MnAu7 (space group I4/mmm), neutral Mn-on-Au antisite (site 2 of 3), 32-atom cell by DFT-r2SCAN -> density of states within about 0.4 eV of the Fermi level 0.319 states/eV per atom, spin polarisation near the Fermi level 1.19 %, net spin moment of the cell 4.14 μB, largest spin moment on one atom 4.326 μB
orthorhombic BaGe$_{2}$La (space group Cmcm) by DFT-HSE06 -> density of states within about 0.4 eV of the Fermi level 0.562 states/eV per atom
tetragonal Nb$_{14}$RhTa (space group P4/mmm), neutral $\mathrm{V_{Nb}}$ (site 1 of 5), periodic cell with 32 atoms by DFT-r2SCAN -> density of states within about 0.4 eV of the Fermi level 1.117 states/eV per atom
HfIrCu4 (space group F-43m) by BEEF-vdW -> density of states within about 0.4 eV of the Fermi level 0.628 states/eV per atom
LaRhIn (space group P31m), neutral Rh-on-In antisite, 27-atom cell by mTASK -> density of states within about 0.4 eV of the Fermi level 0.618 states/eV per atom
tetragonal Co$_{4}$CuNi$_{3}$P$_{4}$ (space group I-42m) by vdW-DF2 -> density of states within about 0.4 eV of the Fermi level 0.424 states/eV per atom
monoclinic TcCl$_{3}$ (technetium trichloride) (space group C2/m) by rVV10 -> density of states within about 0.4 eV of the Fermi level 0.740 states/eV per atom
orthorhombic NiPtRh$_{6}$ (space group Cmmm) by r²SCAN+rVV10 -> density of states within about 0.4 eV of the Fermi level 1.299 states/eV per atom, spin polarisation near the Fermi level -3.95 %, largest spin moment on one atom 0.988 μB
rhombohedral CoF$_{6}$Ir (space group R-3), neutral $\mathrm{Co_{Ir}}$, periodic cell with 32 atoms by SOGGA -> density of states within about 0.4 eV of the Fermi level 0.843 states/eV per atom, spin polarisation near the Fermi level -58.21 %, net spin moment of the cell 19.87 μB, largest spin moment on one atom 2.981 μB
cubic BCo$_{6}$Sc$_{2}$ (space group Fm-3m), neutral $\mathrm{Co_{Sc}}$, periodic cell with 36 atoms by DFT-r2SCAN -> density of states within about 0.4 eV of the Fermi level 0.724 states/eV per atom, spin polarisation near the Fermi level -73.17 %, net spin moment of the cell 23 μB, largest spin moment on one atom 2.101 μB
orthorhombic Cu$_{2}$GeS$_{3}$ (copper germanium sulfide) (space group Imm2), $\mathrm{Sn_{S}}$ (next to 2 Cu and 2 Ge), substitution level 1/15 by DFT (LDA) (remark: doubtful: the average over energy may be far from the value at the Fermi level itself, and can even change the other way) -> density of states within about 0.4 eV of the Fermi level 0.194 states/eV per atom
tetragonal AuTi$_{2}$V (space group P4$_{2}$/mmc) by DFT-r2SCAN -> density of states within about 0.4 eV of the Fermi level 0.955 states/eV per atom